1. amorphous oxide of Ga and Zn in the atomic ratio 1:1, O atom (neighbours Ga at 1.85 Å (which has 4 O), Ga at 1.91 Å (4 O), Zn at 2.11 Å (4 O); 1.55 Å from the defect) at an O vacancy (charge +2; the missing O was bonded to 2 Ga and 2 Zn; nearest metals Ga at 1.8 Å, Ga at 2.0 Å, Zn at 2.1 Å, Zn at 2.6 Å and Zn at 3.4 Å), spectral broadening 1 eV, measured ZnO peak used as the energy calibration standard: r2SCAN with a full core hole (remark: such values missed their lab check; a learned potential made the glass) X-ray absorption onset E_onset at the O K edge (0.25 Mb criterion) 532.47 eV, center of gravity of the O K-edge absorption from 528 to 548 eV 538.37 eV, oxygen K-edge absorption peak energy (1st of 3 peaks) 534.1 eV, O K-edge NEXAFS peak energy (2nd peak out of 3) 542.0 eV, energy position of peak 3 of 3 in the O K-edge absorption spectrum 546.3 eV
2. molybdenum disilicide (P6222, #180), C40 structure, (0001)[-12-10] shear, all other stress components relaxed: RPBE (remark: not checked against measurements; treated as a metal, though r2SCAN gives it a small gap) critical engineering shear strain at the stress peak 20.1 %
3. Rh (Fm-3m), randomly placed Zn atoms on Rh sites, 12.0 per 100 lattice sites: r2SCAN on PBEsol geometries Fermi-level DOS per atom 1.1 states/(eV atom)
4. Zn impurity at the fcc Cu Σ9 (114)[1-10] symmetric tilt GB, substitutional (Cu replaced), solute loading 0.92 atoms per nm²: PBEsol + Landauer transport (remark: the same calculation in r2SCAN missed its lab check on pure metals' clean boundaries; a lower structure may exist; may not be converged) excess specific resistance relative to the clean boundary -0.001 fΩ m², RA product 0.117 fΩ m², mean electron reflectivity 11.7 %, conductance per area from the Landauer formula 1.003 ×10¹⁵ S/m²
5. gaseous Ge(OH)(iPr-amd), name: (N,N'-diisopropylacetamidinato)(hydroxo)germanium: ωB97M-V//ωB97X-D3(BJ) (remark: not checked against measurements) vertical IE 7.85 eV, ionization energy (adiabatic) 7.34 eV
6. amorphous oxide of In and Ga in the atomic ratio 1:1, In atom (bonded to 6 O at 2.07 to 2.33 Å), undefected host, quenched structure no. 7: r2SCAN meta-GGA (remark: such values missed their lab check, which had only other elements; a learned potential made the glass) ¹¹⁵In C_Q 133 MHz, η (EFG) 0.77
7. bilayer of GaSe-type GaInSe2 (Se-Ga-In-Se from the bottom) on SnSe2 sliding from AbC AbbA to AbC BccB stacking, stacking listed bottom to top, anions in uppercase, layers strained to a common in-plane lattice constant: optB86b-vdW (remark: not checked against measurements) lattice parameter a 3.862 Å, shift in the vacuum electrostatic potential step, Δ(V_above − V_below) 12.8 mV, switchable P_2D (half the absolute change in vertical dipole per area) 0.057 pC/m
8. aluminum nitride, H-Mg pair (H(i)–Mg(Al)), net magnetization 1 μB (q = +1), 0 μB (q = 0): DD-r2SCAN configuration coordinate displacement ΔQ for the +1/0 transition 1.30 amu^½ Å, largest single-atom relaxation between charge states +1 and 0 0.16 Å
9. rutile SnO2 (P42/mnm), Al on Sn's site next to F on O's site, charge +1, spin 1/2, about Cs symmetry, nucleus: Sn with 6 O at 2.05 to 2.11 Å, 4.62 Å from the atom with the most spin, mean of 2 alike: HSE06 hybrid DFT (remark: the isotropic part lacks core polarization) A(¹¹⁹Sn) principal value (smallest in magnitude) 25.9 MHz, intermediate-magnitude principal value of the ¹¹⁹Sn hyperfine tensor 31.2 MHz, principal ¹¹⁹Sn hyperfine coupling constant of largest magnitude 31.4 MHz
10. amorphous InGaZnO_x (In/Ga/Zn molar ratio 1/2/1), O atom (bonded to 3 Ga at 1.82 to 2.04 Å), undefected host, quenched structure no. 7: r2SCAN meta-GGA (remark: such values missed their lab check; a learned potential made the glass) C_Q(¹⁷O) 6.17 MHz, η (EFG) 0.24
11. monoclinic zirconium dioxide (P21/c, #14), H-on-O substitution, 1×10²⁰ defects per cm³ of charge -1 on 3-coordinated O sites, excluding scattering by free carriers, axes a, b, c in order of increasing length: PBEsol (partly with r2SCAN force constants) + T-matrix and Boltzmann transport (remark: the same calculation in r2SCAN missed its lab check on dopants that give free carriers; the defect's scattering is probably a little low; the change in the bonds probably reaches beyond the atoms calculated; the host's anharmonic force constants fit less well than usual; rough, as an atom is too loosely held to be harmonic; sensitive to a small gap between the defect's levels) lattice thermal conductivity along the a axis at 300 K 8.91 W/m·K, lattice thermal conductivity along the b axis at 300 K 10.3 W/m·K, lattice contribution to the thermal conductivity normal to both the a and b axes at 300 K 7.99 W/m·K
12. MgZn7Se8 (F-43m, #216), interstitial F atom, atomically ordered alloy: r2SCAN meta-GGA nearest-neighbour F–Mg distance, charge state +1 1.94 Å
13. wurtzite GaN with 8.33% In on the cation sublattice, ε = -3% (biaxial), (0001) film, Ga44In4N48 SQS supercell, collective wurtzite-to-wurtzite inversion via the layered-hexagonal geometry: r2SCAN+rVV10 average displacement of the anions with respect to the cations 1.393 Å, average dynamical charge per anion along the switching path -2.88 e
14. 3C-SiC (F-43m), C on Si's site next to interstitial H, 3C polytype, charge 0, C3v symmetry, local vibrational mode: the highest of 5, mainly a stretch of C-H: r2SCAN meta-GGA (remark: rough, as the stretch pulls hard on its neighbours) deuterium isotopic shift Δν in the harmonic approximation (D substituted for the defect H) -762.3 cm⁻¹, ν(H)/ν(D) (harmonic, H → D at the defect) 1.364, change in harmonic vibrational frequency when carbon-13 replaces one carbon-12 atom 1.10 Å from the defect's hydrogen -7.6 cm⁻¹
15. antiferrodistortive STO, Ru-on-Ti substitution, charge +1, spin 3/2, about C1 symmetry, nucleus: O with 1 Ru at 1.91 Å, 1 Ti at 2.06 Å and 2 Sr at 2.68 Å, 1.91 Å from the atom with the most spin: HSE06 hybrid DFT (remark: some of the distortion may be the host's own) isotropic ¹⁷O hyperfine constant A_iso -3.74 MHz, ¹⁷O dipolar hyperfine coupling T (A∥ = a_iso + 2T) 4.92 MHz, eQV_zz/h at the ¹⁷O nucleus -4.40 MHz, quadrupole asymmetry parameter 0.03, Voronoi spin population of the atom 0.162 electrons, net s-electron spin within the atom's projector augmented-wave sphere 0.002 electrons
16. niobium monocarbide (Fm-3m, #225), vacancy-assisted In migration, substitutional on the Nb site, paired with V_Nb: RPBE on r2SCAN geometries (remark: not checked against measurements; the ideal crystal is unstable in this method) Eb(solute–vacancy), with Eb > 0 for attraction -0.13 eV